Compound	Symmetry	Case	Theory	Result
tetragonal HfIr₅Sn₄	P4/mmm	-	PET-OMat-S (machine-learned potential)	G_VRH 23.61 GPa; modulus of elasticity (Hill average) 67.65 GPa; elastic stiffness constant C11 213.3 GPa; elastic stiffness constant C12 127.5 GPa; elastic stiffness constant C13 144.5 GPa; elastic stiffness constant C33 255.1 GPa
Li12As2BiP	Imm2	-3.6% uniaxial strain along [010], other dimensions held	PBE0-1/3	calculated minimum vertical band gap 3.057 eV
tetragonal GePtTi	P4/nmm	-	PBEsol	calculated band gap Eg 0.00 eV
FeIn2SnO6	R3	-	SevenNet-l3i5 (machine-learned potential)	wavenumber of the lowest-lying optical phonon at the Brillouin zone centre (negative if imaginary) 109.1 cm^-1
orthorhombic Mn₃Nb₂Ru₃	Cmmm	-	PET-OMat-S (machine-learned potential)	bulk modulus 206 GPa
trigonal Al₆Co₃Cu	P3m1	-	MACE-MPA-0 (machine-learned potential)	wavenumber of the lowest-lying optical phonon at the Brillouin zone centre (negative if imaginary) 102.6 cm^-1
Mn7InN2	P4/mmm	-	PBEsol+DMFT	long-time d-shell moment in the paramagnet (maximum over sites) 2.187 μB; largest instantaneous d-shell magnetic moment 2.858 μB
tetragonal LaO₂	I4₁/amd	-	WC	volume 20.6 Å3/atom